According to r2SCAN-D4//ωB97X-D3(BJ), the ligand redistribution WOCl4(g) + In(CH3)3(g) → WO(CH3)Cl3(g) + In(CH3)2Cl(g) (remark: not checked against measurements) has a transition-state enthalpy at 298 K (relative to the separated reactants, singlet path, step 1 of 2) of -16.6 kJ/mol.
At the ωB97X-V level, the first-order saddle point on the gas-phase ligand-exchange pathway from ReCl5 + Zn(C2H5)2 to Re(C2H5)Cl4 + Zn(C2H5)Cl (triplet PES) shows a Zn-Cl distance (forming bond) of 3.02 Å and a Zn-Cl Mayer bond order (forming bond) of 0.08.
At the rev-vdW-DF2 level, AlI3* → AlI2* + I* on Cl-precovered Al/Sc-terminated Al3Sc(111) (8.6 Cl/nm²) (A = 1.16 nm²) (remark: this method missed its lab check on clean surfaces' barriers; the saddle has no imaginary mode on a rigid slab; it binds differently on the clean surface) shows an energy of the transition state less that on the clean surface, both relative to the gas of 2.52 eV.
According to r2SCAN, Sb migration by the vacancy mechanism in Os (P63/mmc) (on Os's site, paired with a vacancy of Os) (remark: this method missed its lab check on differences between solutes) has an activation energy of diffusion with equilibrium vacancies of 5.78 eV and an activation energy of diffusion at a fixed vacancy concentration of 2.51 eV.
At the r2SCAN level, an O atom (bonded to 3 Ga; 3.63 Å from the defect) at an O vacancy (charge +2; the missing O was bonded to 4 Ga; nearest metals Ga at 2.0 Å, Ga at 2.1 Å, Ga at 2.3 Å, Ga at 2.4 Å and Ga at 3.6 Å) in non-crystalline Ga-Zn oxide of metal composition Ga:Zn = 5:1 (remark: not checked against measurements; a learned potential made the glass; without the cell's charged background, about 0.2 eV higher per unit of positive charge; with the core hole its sign may differ) shows an initial-state O 1s binding-energy shift (relative to its element's mean in the defect-free film) of -0.15 eV and an initial-state O 1s binding-energy shift (relative to the same atom without the defect) of -0.55 eV.
At the r2SCAN on r2SCAN+rVV10 geometries level, a surface Al atom (bonded to 7 Al, and to Cl and Ta of the adsorbate; 0.3 Å above the adsorbate-free surface's top heavy atom) beside intact adsorbed TaCl5 on bare (111)-oriented aluminum surface (adsorbed at an areal density of 0.91/nm²) shows a Bader charge of Al (ground state) of 0.67 e and a Bader charge of Al (with the core hole, counting its charge) of -0.55 e.
According to rev-vdW-DF2, the reaction Ru(acac)2(CO)2* → Ru(acac)2(CO)* + CO* on Ru(0001) precovered with 4.4 C2H5 per nm² (1.59 nm² cell, acac: acetylacetonate) (remark: the layer rearranges into a higher form than its reference, and a lower one may exist; the search may have missed a lower arrangement of the layer) has a Ru-C distance in the transition state (breaking bond) of 2.88 Å, a magnitude of the transition state's imaginary frequency (rigid slab) of 108 cm-1, a net Bader charge on the adsorbate in the transition state of -1.40 e and a zero-point correction to the forward barrier of 0.00 eV.
At the r2SCAN+rVV10 level, a shorted capacitor of tetragonal (P4mm) PbTiO3 (001) between Ag(001) electrodes (16 cation planes thick, ending in TiO2 below and PbO above, fcc Ag strained to fit the film, abrupt single-domain model, polarized toward the top interface, planes counted from the interface that the polarization points away from) (remark: not checked against measurements; the electrode is strained by up to 5.0%) shows a density of states at the Fermi level in cation plane 1 of 0.015 per eV per cation, a density of states at the Fermi level in cation plane 2 of 0.0044 per eV per cation, a density of states at the Fermi level in cation plane 3 of 0.0012 per eV per cation, a density of states at the Fermi level in cation plane 4 of 0.00030 per eV per cation, a density of states at the Fermi level in cation plane 5 of 7.3e-05 per eV per cation and a density of states at the Fermi level in cation plane 6 of 2.6e-05 per eV per cation.
According to LAK on r2SCAN geometries, an In atom (bonded to 6 O at 2.16 to 2.23 Å) in non-crystalline In-Zn oxide of metal composition In:Zn = 2:1 (sample 5, generated by quenching, no defect introduced) (remark: such values missed their lab check, which had only other elements; a learned potential made the glass) has a quadrupole coupling C_Q of ¹¹⁵In of -128 MHz.
At the TASK level, interstitial H near the GeO2/Ge(111) interface (depth of 1.2 Å in amorphous GeO2 from interface 1, 1 O neighbor(s) in charge state +1, 1 O neighbor(s) in charge state -1) (remark: one site in one model; a metastable level in HSE06; the H stays a proton, with its electrons on the stack's own atoms; the same calculation in HSE06 missed its lab check) shows a transition level above valence band of Ge (+1/0) of 0.30 eV and a transition level above valence band of Ge (0/-1) of 0.29 eV.
At the ωB97X-D3(BJ) level, the product complex of the gas-phase ligand exchange HfHI3 + SiH4 → HfH2I2 + SiH3I (singlet) shows a Hf-I distance (bond that the reaction breaks) of 2.95 Å, a Hf-I Mayer bond order (bond that the reaction breaks) of 0.45, a Si-H distance (bond that the reaction breaks) of 2.78 Å, a Si-H Mayer bond order (bond that the reaction breaks) of 0.03, a Hf-H distance (bond that the reaction forms) of 1.85 Å and a Hf-H Mayer bond order (bond that the reaction forms) of 0.94.
According to PBEsol on HSE06 geometries, Ir on Al's site in α-Al2O3 (R-3c) (charge -3, spin 1/2, about C1 symmetry, nucleus: O with 3 Al at 1.80 to 1.87 Å and 1 Ir at 2.25 Å, 2.25 Å from the atom with the most spin) (remark: this charge is never the stable one; the sign means little, as η is near 1) has a quadrupole coupling eQVzz/h of ¹⁷O of 1.40 MHz.